Simulation summary

Compound; Space group; System; Functional; Result
YbHgSn2P2; P-3m1, #164; -; r²SCAN+rVV10; "density 7.68 g/cm³; energy above competing phases 20 meV/atom; cohesive energy 3.34 eV/atom; states at Fermi level 0.46 per eV per atom"
Sc2Hf5Nb3C10; R-3m, #166; -; r²SCAN; calculated band gap 0.00 eV
BaCaLuHO3; Pnma, #62; -; r²SCAN; bulk modulus 91 GPa
Ba8Ga3; P-1, #2; (100) slab; PBEsol; surface energy 0.42 J/m²
Ca3BiI3; Pm-3m; -; HSE06; calculated band gap 1.99 eV
Hf5O9S; P2_1/c, #14; (100) slab; G₀W₀@r²SCAN, with the vacuum from r²SCAN; "ionisation energy by G0W0 7.94 eV; electron affinity by G0W0 4.33 eV"
TiV2Tc2; P4/mmm, #123; (110) slab; r²SCAN; surface energy 2.87 J/m²
SrLa5W2O12Cl5; P-1, #2; (1-10) slab; r²SCAN+rVV10; surface energy 0.61 J/m²